Simulation summary

TiSn3Se8 [P2/m]
functional: PBE+D3(BJ)
average layer-to-layer distance: 5.835 Å

SbVSe4 [P2/m]
functional: PBE+D3(BJ)
average layer-to-layer distance: 5.599 Å

ordered W0.5Mo0.5S0.25Te1.75 [Pm]
functional: PBE+D3(BJ)
average layer-to-layer distance: 13.17 Å

MoSSe [Cm]
functional: PBE+D3(BJ)
average layer-to-layer distance: 6.176 Å

ordered Zr0.5Ti0.5Se2 [P2/m]
functional: PBE+D3(BJ)
average layer-to-layer distance: 5.928 Å

ordered Bi2S1.5Te1.5 [C2/m]
functional: PBE+D3(BJ)
average layer-to-layer distance: 10.09 Å

CuSnO2 (copper tin oxide) [P4mm], two-dimensional (2D) nanosheet, 2-layer
functional: PBE+D3(BJ)
remark: doubtful
average layer-to-layer distance: 4.374 Å

ordered InSe0.5S0.5 [P21/m]
functional: PBE+D3(BJ)
average layer-to-layer distance: 4.114 Å

BiSbSeTe2 [C2/m]
functional: r2SCAN+D3(BJ)
average layer-to-layer distance: 10.22 Å

ordered Sn0.5Ge0.5Se2 [P2/m]
functional: PBE+D3(BJ)
average layer-to-layer distance: 5.919 Å

NbWTe4 (niobium tungsten telluride) [Cm]
functional: PBE+D3(BJ)
average layer-to-layer distance: 6.674 Å

ScSb3SeTe5 [Cm]
functional: PBE+D3(BJ)
average layer-to-layer distance: 9.897 Å